r2SCAN+rVV10 gives GeH2I2 (C2/m, #12) an energy above the convex hull of 19 meV/atom, a cohesive energy of 2.50 eV/atom, a ρ of 3.91 g/cm^3 and an E_form (SOC) of -0.160 eV/atom.
DFT (r2SCAN) gives La2AuZn3 (Pmm2, #25) a 5d orbital population per La atom (occupied states) of 2.6, an occupied La 5d band centre relative to EF of -2.09 eV, a 4f orbital population per La atom (occupied states) of 0.2, an occupied La 4f band centre relative to EF of -1.47 eV, a 5d orbital population per Au atom (occupied states) of 9.6 and an occupied Au 5d band centre relative to EF of -5.00 eV.
DFT (r2SCAN) predicts that Nd4Ge3S12 (R3c) has an EFG Vzz (Ge) of 4.88 ×10²¹ V/m², a ηQ(Ge) of 0.72, a modulus of the germanium nuclear quadrupole coupling e²Qq/h of 23.1 MHz and a frequency of the uppermost Ge NQR line of 3.69 MHz.
DFT (r2SCAN) predicts that Mg5Ga5Sn (P-6m2) has an EFG Vzz (Sn) of 1.95 ×10²¹ V/m² and a ηQ(Sn) of 0.00.
DFT (r2SCAN) gives LaCo2B2C (I4/mmm) a calculated Eg of 0.0 eV.
DFT (r2SCAN) predicts that Sc4AsSe3 (I4/mmm) has an Im ε_inter at ħω = 0.5 eV of 53, an Im ε_inter at ħω = 0.75 eV of 11, an Im ε_inter at ħω = 1 eV of 4.2, an Im ε_inter at ħω = 1.25 eV of 2.7, an Im ε_inter at ħω = 1.5 eV of 2.4 and an Im ε_inter at ħω = 2 eV of 2.1.
DFT (r2SCAN) predicts that Cu3Se8 (R-3, #148) has a mean interband ε″ (800–2500 nm) of 16.
r2SCAN+rVV10 gives La4Bi2N2Se (C2/m, #12) a bulk modulus B0 of 39 GPa.
DFT (r2SCAN) gives Ba2Mg3AlGe4 (P-4m2, #115) a Re εr at 633 nm wavelength of 12 and an imaginary dielectric function ε2(633 nm) of 14.
hybrid DFT (HSE06) gives Rb2BrF6 (C2/m) a calculated Eg^dir of 2.34 eV.
r2SCAN+rVV10 gives Y7SbSe5 (Cmcm, #63) an Y 4d PDOS at EF (states/eV/Y atom) of 0.73, a Sb 5s PDOS at EF (states/eV/Sb atom) of 0.008, a Sb 5p PDOS at EF (states/eV/Sb atom) of 0.058 and a Se 4p PDOS at EF (states/eV/Se atom) of 0.059.
DFT (r2SCAN) gives Mg3Pd2PtIn3 (P-62m, #189) a distance between the nearest magnesium and platinum atoms of 2.66 angstrom, a distance between the nearest magnesium and palladium atoms of 2.78 angstrom and a distance between the nearest platinum and indium atoms of 2.88 angstrom.
DFT (r2SCAN) predicts that CaThH4 (P4/mmm, #123) has a Re εr at 633 nm wavelength of -0.99 and an imaginary dielectric function ε2(633 nm) of 5.2.
DFT (r2SCAN) predicts that MgZr2 (Cmcm, #63) has a volume-specific absorption cross-section σ_abs/V of a small sphere in H₂O (400–700 nm) of 14 μm²/μm³ and a volume-specific absorption cross-section σ_abs/V of a small sphere in H₂O (700–1350 nm) of 4.1 μm²/μm³.
DFT (r2SCAN) gives LaY5S6 (C2/m, #12) an electronic density of states at the Fermi level N(EF) of 0.48 per eV per atom.
r2SCAN+rVV10 predicts that Na3PaHf2Te6 (P-1, #2) has a density of states at the Fermi energy including spin-orbit interaction of 0.29 per eV per atom.